Simulation summary

Formula & Symmetry & System & Theory & Remark & Calculated band-gap energy [eV] & measured \\
\hline
CdHgSSe (11-20) & P3m1 & 4.2 Å slab & HSE06 hybrid DFT & - & 2.6 & - \\
BCaSi (11-20) & P-6m2 & 10.6 Å slab & DFT-LDA & - & 0.0 & - \\
InPtSr & - & thin film exposing the (001) face, film thickness ~14 Å, plane indexed on the ordered lattice, Au replacing the outermost Pt atoms & r2SCAN meta-GGA & - & 0.0 & - \\
Ga2AlAsTe3 & Cm & (010) surface, 10.2 Å film & r2SCAN meta-GGA & - & 0.9 & - \\
pyrite-type N2Pt (001) & - & 4.8 Å slab & r2SCAN meta-GGA & doubtful: the cell's symmetry or starting geometry may have kept it from a lower structure & 0.2 & - \\
RbKMgH4 & I4mm & (100) surface, 6.1 Å film & DFT (PBEsol) & - & 2.4 & - \\
BaTa2O6 & P-31m & - & DFT (PBEsol) & - & 4.3 & BaTa2O6 (orthorhombic): band gap = 4.1 eV \\
O3SiZn (010) & Pnc2 & 10.8 Å slab & GW (G0W0 from PBEsol) & - & 5.3 & - \\
Ca2AuO2Br & R-3m & (11-20) surface, 7.5 Å film & HSE06 hybrid DFT & - & 3.6 & - \\
Mn4OsGe & Cmmm & - & HSE06 hybrid DFT & - & 0.0 & - \\
Al3BNAs2P & Cm & - & HSE12s & - & 0.4 & - \\
Mg3Sc4Cu & P4/mmm & (110) surface, 11.5 Å film & r²SCAN+D3(BJ) & - & 0.0 & - \\